Simulation summary

| compound | system | theory | remark | result |
|---|---|---|---|---|
| H2O/α-quartz SiO2(0001), geminal silanol density 9.7 nm⁻² | molecularly adsorbed at 0.70 per nm² | CCSD(T)-corrected RPA+rSE//r²SCAN+rVV10 | this method missed its lab check | adsorption energy (negative if bound) -0.45 eV |
| single N2 molecule on freestanding graphene with a pore formed by removing one six-carbon ring and substituting N for the 6 edge atoms | in its physisorption well on the way out | r²SCAN+rVV10 | - | out-of-plane distance of the mass center from the middle plane of the sheet 2.07 Å; centre-of-mass distance from the centre of the defect measured parallel to the sheet 0.08 Å; acute angle between the molecule's axis and the sheet's normal 6 degrees; net Bader charge on the molecule -0.02 e; shortest distance from the molecule's N to the sheet's N 3.21 Å; N-N bond length in the molecule 1.100 Å |
| amorphous phase of In-Ga-Zn-O with 1:1:2 cation stoichiometry | Zn atom (bonded to 4 O at 1.92 to 1.97 Å), sample 5, generated by quenching, no defect introduced | r2SCAN | such values missed their lab check; a learned potential made the glass | ⁶⁷Zn NQCC (C_Q) 24.3 MHz; quadrupole asymmetry parameter η 0.27 |
| Hf0.5Zr0.5O2 in the tetragonal P42/nmc phase with 12.5% cerium substitution on the cation sublattice | on a (111) polar-phase template at 0% epitaxial strain, in its own energetically favored orientation, one Hf14Zr14Ce4O64 quasirandom configuration | r²SCAN+rVV10 | the tetragonal cell is distorted, and is tetragonal only on average | average Bader charge per Ce atom 2.41 e; average Bader charge per Hf atom 2.73 e; average Bader charge per Zr atom 2.70 e; average Bader charge per O atom -1.34 e |
| wurtzite Al0.67Sc0.33N with Y on 16.7% of the cation sites | (0001) film at 0% biaxial strain, one quasi-random Al24Sc16Y8N48 cell | PBEsol | not checked against measurements | unit-cell dimension a 3.413 Å; unit-cell edge c 4.954 Å |
| baddeleyite-type HfO2 | As_Hf defect, M_tot = 1 μ_B at q = -4, M_tot = 0 μ_B at q = -5 | DD-r²SCAN | it has rearranged away from the named sites; one charge is never the lowest (negative U); the host also self-traps holes; such values missed their lab check | photon energy of vertical emission on hole capture at charge -5, if radiative 4.21 eV; vertical photoionisation energy for hole release from charge state -4 6.00 eV |
| the reaction Al(CH3)2F* → Al(CH3)F* + CH3* on Rh(111) | - | r²SCAN+rVV10//rev-vdW-DF2 | this method puts whole depositions too far uphill; the slab's lower magnetic state isn't used | reaction energy E_rxn, non-interacting separate adsorbates -0.19 eV |
| gas-phase dissociative electron attachment e⁻ + SnH(OMe)2 → SnH(OMe)⁻ + OCH3 | - | CCSD(T)//ωB97X-D3(BJ) | not checked against measurements | Eth (thermochemical, 0 K) 0.90 eV |
| amorphous In2O3 containing an H_i defect | site average | HISS | a learned potential made the glass; not checked against measurements; in r2SCAN it would probably ionise first at some sites; a larger cell would probably lower r2SCAN's barrier at some sites | lowest single-jump barrier, M–H → M′–H, charge -1 0.83 eV |
| reaction MoH2Cp2(g) + 10 HCOOH(g) → Mo(s) + 20 CO(g) + 16 H2(g) | - | optB88-vdW//rev-vdW-DF2 | this method missed its lab check, putting depositions too far uphill | electronic reaction energy ΔEr 21.80 eV; ΔG_rxn (200 °C, each gas at 1 bar) 1.14 eV; ΔG_rxn (300 °C, each gas at 1 bar) -2.33 eV; ΔG_rxn (400 °C, each gas at 1 bar) -5.82 eV |
| the reaction SiCl2I2* → SiCl2I* + I* on Mo/Si-terminated tetragonal MoSi2(110) | - | harmonic transition-state theory on r²SCAN+rVV10//rev-vdW-DF2 | the same calculation in rev-vdW-DF2 missed its lab check on barriers; the barrier may be too low, as DFT didn't follow the whole path | log₁₀ of the forward rate constant kf (s⁻¹) at 200 °C 9.5; log₁₀ of the forward rate constant kf (s⁻¹) at 300 °C 10.0; log₁₀ of the forward rate constant kf (s⁻¹) at 400 °C 10.4; log10 of the reverse rate coefficient in s⁻¹ per surface site at 300 °C, for unit coverages of the reacting species 4.3; log10 of the reactive sticking coefficient at 300 °C 0.0 |
| polar orthorhombic Hf0.5Zr0.5O2 (space group 29) with cation-site Ga at 6.25% and compensating O vacancies on 1.56% of the O sublattice | stress-free, single Hf15Zr15Ga2O63 special quasirandom structure, collective polarization reversal through the nonpolar tetragonal intermediate | HSE06 on r²SCAN+rVV10 geometries | not checked against measurements; the tetragonal structure is distorted | energy barrier for polarization reversal 40.8 meV per formula unit |